Calculated properties

With DFT-r2SCAN, we obtain for Y<sub>2</sub>PdGe (space group Amm2) a volume of 22.9 Å³ per atom.